First-principles data

- shandite-type Co3InSnS2: r2SCAN mean on site force constant (Co) 199 N/m, mean on site force constant (In) 96 N/m, mean on site force constant (Sn) 129 N/m, mean on site force constant (S) 209 N/m
- SrAl2O(BO3)2 in R-3c, electrons: HSE06+SOC Seebeck coefficient at 900 K (doping 1e+18 per cm³) -553 μV/K, Seebeck coefficient at 900 K (doping 1e+19 per cm³) -356 μV/K, Seebeck coefficient at 900 K (doping 1e+20 per cm³) -170 μV/K